DFT results

DD-PBE0 gives Sr₄TaVN₂O₆ in Amm2 a calculated electronic band gap of 2.55 eV.
optB86b-vdW predicts that ZrTi₄Se₁₀ in P3̄m1 (at 4 GPa) has a calculated electronic band gap of 0.00 eV.
HSE predicts that Sr2ScNbO6 in Fm-3m has a calculated electronic band gap of 4.33 eV.
GGA-PBEsol gives Mn2Co3Si in Cmmm (-3% biaxial strain in the (001) plane) a calculated electronic band gap of 0.00 eV.